Calculated properties

Calculations on one Y interstitial in porous carbon-doped oxide (SiCOH) with a methyl-to-Si ratio of 2/3 (mean over cells' lowest sites) with r2SCAN (remark: not checked against measurements; the glass is a bond-switching model) yield a (+2/+1) CTL above the VBM of 1.08 eV and a (+1/0) CTL above the VBM of 4.85 eV. With HSE06, we obtain for a Mg–Ta defect pair (Mg_Hf–Ta_Hf) in monoclinic HfO2 (in its lowest form at each charge) (remark: the pair may not be bound; not checked against measurements) a (-2/-3) CTL above the VBM of 5.63 eV, a pressure derivative of the (-2/-3) level position above the valence-band maximum of 25 meV/GPa and a pressure dependence of the (-2/-3) level depth below EC, d(EC − ET)/dP of -25 meV/GPa. Calculations on interstitial W (W_i) in HfO4Zr (P-1, #2) (an ordered alloy) with r²SCAN with HSE06 band edges (remark: a lower state may be missing; spin-orbit coupling matters here, and is left out; less sure for a partly filled d or f shell; the host's gap may be too narrow) yield a (0/-2) CTL above the VBM of 4.80 eV and a (0/-2) CTL below the CBM of 0.58 eV. Calculations on a Li–F defect pair (Li_Ga–F_i) in GaN (net spin 1 μB at charge 0 and 0 μB at charge -1) with r2SCAN (remark: the same atoms are lower as another defect; this method missed its lab check) yield an acceptor ionization energy (0/-1) of 0.54 eV and a (0/-1) CTL below the CBM of 1.83 eV. With DD-RSH-CAM, we obtain for Mo on Si's site in ZrSiO4 (I41/amd) (remark: less sure for a partly filled d or f shell; the carriers may be the host's own; a charge may not be stable) a (-1/-2) CTL above the VBM of 7.41 eV, a (-1/-2) CTL below the CBM of 0.59 eV, a (-2/-4) CTL above the VBM of 7.55 eV and a (-2/-4) CTL below the CBM of 0.45 eV. Calculations on Si at the Al position (Si_Al) in α-Al2O3 (net spin 1 μB at charge -2 and 0 μB at charge -3) with r2SCAN (remark: one charge would lose its carrier to a band; this method missed its lab check) yield a (-2/-3) CTL above the VBM of 7.23 eV and a (-2/-3) CTL below the CBM of -0.08 eV. With HSE06, we obtain for a Be–Ca defect pair (Be_Ga–Ca_Ga) in β-Ga2O3 (C2/m, #12) (in its lowest form at each charge) (remark: not checked against measurements) an acceptor ionization energy (0/-1) of 1.57 eV, a pressure derivative of the (0/-1) level position above the valence-band maximum of -17 meV/GPa and a pressure dependence of the (0/-1) level depth below EC, d(EC − ET)/dP of 64 meV/GPa. Calculations on Pd at the Ga position (Pd_Ga) in GaP with HSE06 (remark: less sure for a partly filled d or f shell) yield a (+1/0) CTL above the VBM of 0.36 eV, a donor ionization energy (+1/0) of 1.90 eV, an acceptor ionization energy (0/-1) of 0.64 eV, a (0/-1) CTL below the CBM of 1.62 eV, a (-1/-2) CTL above the VBM of 1.48 eV and a (-1/-2) CTL below the CBM of 0.78 eV. With HISS, we obtain for a missing O atom (v_O) in hexagonal GeO2 (net spin 0 μB at charge +2 and 1 μB at charge +1) (remark: one charge is never the lowest (negative U); an unsure charge correction; this method missed its lab check) a (+2/+1) CTL above the VBM of 3.89 eV and a (+2/+1) CTL below the CBM of 3.02 eV. Calculations on an extra Ga atom in amorphous HfO2 (mean over cells' lowest sites) with PBEsol on r²SCAN geometries (remark: not checked against measurements; a learned potential made the glass; this method may prefer other sites) yield a (+3/+1) CTL above the VBM of 2.48 eV. With HSE06, we obtain for a F–vacancy defect pair (F_C–v_C) in 4H-CSi (on the hexagonal site of C and the quasi-cubic site of C, net spin 0 μB at charge +1 and 1 μB at charge 0, in a metastable form at charge 0) (remark: it has rearranged away from the named sites) a (+1/0) CTL above the VBM of 2.37 eV and a donor ionization energy (+1/0) of 0.77 eV. With r²SCAN with HSE06 band edges, we obtain for Pt on Mg's site in MgZnO2 (Pmc21) (an ordered alloy) (remark: spin-orbit coupling matters here, and is left out; less sure for a partly filled d or f shell; a charge may not be stable; the host's gap may be too narrow) a (-1/-2) CTL above the VBM of 3.60 eV and a (-1/-2) CTL below the CBM of 0.26 eV. Calculations on interstitial W (W_i) in cubic S3SeZn4 (P-43m, #215) (an ordered alloy) with G0W0@r²SCAN + r²SCAN relaxation energies (remark: a lower state may be missing; spin-orbit coupling matters here, and is left out; less sure for a partly filled d or f shell; the host's gap may be too narrow; not converged with the cell's size; not checked against measurements) yield a (+1/0) CTL above the VBM of 2.69 eV. With r²SCAN+rVV10, we obtain for an adatom of Al on free-standing monolayer SnS (puckered) (remark: such values missed their lab check) a (+2/+1) CTL above the VBM of 0.01 eV, a (+2/+1) CTL below the CBM of 1.86 eV, a charge-state transition energy E(+2/+1) on the absolute vacuum scale of -4.94 eV, a (+1/-1) CTL above the VBM of 1.37 eV, a (+1/-1) CTL below the CBM of 0.50 eV and a charge-state transition energy E(+1/-1) on the absolute vacuum scale of -3.59 eV. Calculations on the Br adatom defect in free-standing monolayer MoTe2 (2H phase) with r²SCAN+rVV10+SOC (remark: such values missed their lab check) yield a (+1/0) CTL above the VBM of -0.01 eV, a donor ionization energy (+1/0) of 1.05 eV, a charge-state transition energy E(+1/0) on the absolute vacuum scale of -4.96 eV, an acceptor ionization energy (0/-1) of 0.39 eV, a (0/-1) CTL below the CBM of 0.64 eV and a charge-state transition energy E(0/-1) on the absolute vacuum scale of -4.55 eV. With DD-PBE0 on r²SCAN geometries, we obtain for an Ta atom inserted into amorphous Si3N4 (mean over cells' lowest sites) (remark: not checked against measurements; a learned potential made the glass; the guest binds to a flaw of the glass in some cells) a (+4/+3) CTL above the VBM of 0.81 eV, a (+3/+2) CTL above the VBM of 1.47 eV and a (+2/+1) CTL above the VBM of 2.00 eV. With dielectric-dependent range-separated hybrid r²SCAN, we obtain for CH on Se's site in free-standing monolayer 1T-SnSe2 (remark: such values missed their lab check) a (+1/-1) CTL above the VBM of 1.15 eV, a (+1/-1) CTL below the CBM of 1.21 eV and a charge-state transition energy E(+1/-1) on the absolute vacuum scale of -5.89 eV. Calculations on Sc at the Zn position (Sc_Zn) in TeZn with HSE06 (remark: spin-orbit coupling matters here, and is left out; less sure for a partly filled d or f shell; this method missed its lab check) yield a (+1/0) CTL above the VBM of 1.72 eV and a donor ionization energy (+1/0) of 0.61 eV. Calculations on an extra Bi atom in amorphous La2O3 (mean over cells' lowest sites) with HSE06 on r²SCAN geometries (remark: not checked against measurements; a learned potential made the glass; this method may prefer other sites; charge or spin leaves the guest in some cells; a charge between them is left out, as it didn't stay on the guest) yield a (+5/+3) CTL above the VBM of 0.98 eV. Calculations on Re at the Zn position (Re_Zn) in OZn (net spin 1 μB at charge +4 and 2 μB at charge +3) with r2SCAN (remark: an unsure charge correction; one charge would lose its carrier to a band; this method missed its lab check) yield a (+4/+3) CTL above the VBM of -0.58 eV and a (+4/+3) CTL below the CBM of 1.84 eV. Calculations on a Be-vacancy complex (Be_C–v_C) in diamond (C) (in its lowest form at each charge) with HSE06 yield a (-1/-2) CTL above the VBM of 2.72 eV, a pressure derivative of the (-1/-2) level position above the valence-band maximum of 6 meV/GPa and a pressure dependence of the (-1/-2) level depth below EC, d(EC − ET)/dP of -1 meV/GPa. Calculations on interstitial P in Mg3CdTe4 (P-43m) (an ordered alloy) with HSE06 (remark: a lower state may be missing; spin-orbit coupling matters here, and is left out; a charge may not be stable; the host's gap may be too narrow; this method missed its lab check) yield a (+1/0) CTL above the VBM of 1.28 eV, a donor ionization energy (+1/0) of 1.47 eV, an acceptor ionization energy (0/-1) of 1.30 eV and a (0/-1) CTL below the CBM of 1.45 eV. Calculations on an As–C defect pair (As_Si–C_O) in quartz (O2Si) (P3221, #154) (net spin 0 μB at charge +1 and 1 μB at charge 0) with HSE06 (remark: it has rearranged away from the named sites; the same atoms are lower as another defect) yield a (+1/0) CTL above the VBM of 3.00 eV and a donor ionization energy (+1/0) of 4.82 eV. Calculations on I at the Sb position (I_Sb) in cubic Al8As7Sb (F-43m, #216) (an ordered alloy) with HSE06 yield a (+2/0) CTL above the VBM of 1.37 eV and a (+2/0) CTL below the CBM of 0.30 eV. With HSE06, we obtain for vanadium at the Al position in cubic Al3InP4 (P-43m, #215) (an ordered alloy) (remark: less sure for a partly filled d or f shell; the host's gap may be too narrow; this method missed its lab check) a (+1/0) CTL above the VBM of 0.12 eV, a donor ionization energy (+1/0) of 2.28 eV, an acceptor ionization energy (0/-1) of 1.81 eV and a (0/-1) CTL below the CBM of 0.59 eV. Calculations on Pb at the Mg position (Pb_Mg) in tetragonal MgSe2Zn (P-4m2, #115) (an ordered alloy) with DD-RSH-CAM (remark: spin-orbit coupling matters here, and is left out) yield a (+2/+1) CTL above the VBM of 1.16 eV, a (+2/+1) CTL below the CBM of 2.59 eV, a (+1/0) CTL above the VBM of 1.68 eV and a donor ionization energy (+1/0) of 2.07 eV. Calculations on Nb on Pd's site in free-standing monolayer PdSe2 (pentagonal) with HSE06 (remark: such values missed their lab check) yield a (+1/0) CTL above the VBM of 0.46 eV, a donor ionization energy (+1/0) of 1.75 eV and a charge-state transition energy E(+1/0) on the absolute vacuum scale of -5.51 eV. With HISS, we obtain for a Sn–vacancy defect pair (Sn_Ga–v_In) in monoclinic GaInO4Zn (P2/m, #10) (with its cations ordered, on the In site with 6 O neighbours at a mean 2.19 Å, net spin 2 μB at charge +2 and 1 μB at charge +1) (remark: the same atoms are lower as another defect; this method missed its lab check) a (+2/+1) CTL above the VBM of 1.21 eV and a (+2/+1) CTL below the CBM of 2.84 eV. With r²SCAN with HSE06 band edges + a polaron self-interaction correction, we obtain for Bi at the Si position (Bi_Si) in tetragonal HfO4Si (I41/amd, #141) (remark: spin-orbit coupling matters here, and is left out; may be too deep; a charge may not be stable; the host's gap may be too narrow; this method missed its lab check) an acceptor ionization energy (0/-1) of 3.01 eV and a (0/-1) CTL below the CBM of 4.23 eV. Calculations on Y adsorbed on free-standing monolayer 1T-PtSe2 with rev-vdW-DF2 (remark: such values missed their lab check) yield a (+2/+1) CTL above the VBM of -0.57 eV, a (+2/+1) CTL below the CBM of 1.87 eV and a charge-state transition energy E(+2/+1) on the absolute vacuum scale of -6.43 eV. With r2SCAN, we obtain for a rhenium atom occupying a tin lattice site in rutile tin dioxide (P42/mnm) (in its lowest form at each charge) (remark: not checked against measurements) a (+2/+1) CTL above the VBM of 1.14 eV, a pressure derivative of the (+2/+1) level position above the valence-band maximum of 4 meV/GPa and a pressure dependence of the (+2/+1) level depth below EC, d(EC − ET)/dP of 49 meV/GPa. With r²SCAN+rVV10 on r²SCAN geometries, we obtain for an extra Fe atom in hydrogenated amorphous silicon nitride (SiN:H) with 20% H (mean over cells' lowest sites) (remark: not checked against measurements; the glass is a bond-switching model; the guest binds to a flaw of the glass in some cells; inside a band) a (+3/+2) CTL above the VBM of -0.53 eV.